{"formula": "monoclinic HfCr₂InK₂Se₈", "sg": "C2/m, monoclinic", "xc": "DFT-r2SCAN", "volume [Å³ per atom]": 28.0}
{"formula": "orthorhombic LaSr₂H₅O", "sg": "Imm2, orthorhombic", "xc": "DFT-HSE06", "volume [Å³ per atom]": 16.2}
{"formula": "rhombohedral Sn₂HgNa₂F₁₂", "sg": "R3̄, rhombohedral", "case": "(0001) slab", "xc": "r2SCAN+rVV10", "surface energy [J/m²]": 0.59}
{"formula": "orthorhombic InPb₂Te₂Br", "sg": "Immm, orthorhombic", "xc": "r2SCAN+rVV10", "density [g/cm³]": 6.97, "cohesive energy [eV/atom]": 3.10}
{"formula": "Mg3B2N4", "sg": "I213", "case": "(111) surface", "xc": "DFT-r2SCAN", "surface energy [J/m²]": 1.11}
{"formula": "Zn2PtO4", "sg": "P4122", "case": "(103) surface", "xc": "DFT-r2SCAN", "remark": "may be polar", "surface energy [J/m²]": 1.66}
{"formula": "cubic Ti₆Sc₂N₇", "sg": "Fm3̄m, cubic", "xc": "DFT-r2SCAN", "shear modulus [GPa]": 168, "Young's modulus [GPa]": 408}
{"formula": "rhombohedral Tl₃AsSe₃ (thallium arsenic selenide)", "sg": "R3m, rhombohedral", "case": "(0001) slab", "xc": "r2SCAN+rVV10", "surface energy [J/m²]": 0.28}